Simulation summary

O⁺ fragment ion production via e⁻ + SeOF4 → SeF4 + O⁺ + 2e⁻ in the gas phase was studied in ωB97M-V//ωB97X-D3(BJ) (remark: not checked against measurements), where its E_th (thermochemical, 0 K) equals 15.53 eV.
Within PBE0-D3(BJ)//ωB97X-D3(BJ), the gas-phase dissociative electron attachment e⁻ + AlMe(OH)2 → Al(OH)2⁻ + CH3 (remark: not checked against measurements) is found to have an E_th (thermochemical, 0 K) of 2.13 eV.
the gas-phase dissociative ionization e⁻ + Si(NHtBu)2 → Si(NHtBu) + NHtBu⁺ (rearranged) + 2 e⁻ was studied in ωB97M-V//ωB97X-D3(BJ) (remark: not checked against measurements), where its E_th (thermochemical, 0 K) equals 8.95 eV.
Within B2GP-PLYP-D3(BJ)//ωB97X-D3(BJ), the gas-phase DEA reaction RuHF3 + e⁻ → RuF3 + H⁻ (remark: not checked against measurements; a ground state's spin is unsure) is found to have an E_th (thermochemical, 0 K) of 1.72 eV.
Within B2GP-PLYP-D3(BJ)//ωB97X-D3(BJ), the gas-phase dissociative electron attachment e⁻ + HfEtCl3 → HfCl3⁻ + C2H5 (remark: not checked against measurements) is found to have an E_th (thermochemical, 0 K) of 1.86 eV.
Within B2GP-PLYP-D3(BJ)//ωB97X-D3(BJ), the gas-phase ion-pair formation e⁻ + C6H5Br → C6H4Br⁺ (SMILES Brc1[c]cccc1) + H⁻ + e⁻ (parent molecule: bromobenzene) (remark: not checked against measurements) is found to have an E_th (thermochemical, 0 K) of 12.82 eV.
Within r2SCAN-D4//ωB97X-D3(BJ), the gas-phase ion-pair formation e⁻ + HfCpH3 → HfH3⁺ + Cp⁻ + e⁻ (remark: not checked against measurements) is found to have an E_th (thermochemical, 0 K) of 10.54 eV.
Within B2GP-PLYP-D3(BJ)//ωB97X-D3(BJ), the gas-phase ion-pair formation e⁻ + AlCl(NHMe) → AlCl⁻ + NHMe⁺ (rearranged) + e⁻ (remark: not checked against measurements) is found to have an E_th (thermochemical, 0 K) of 8.07 eV.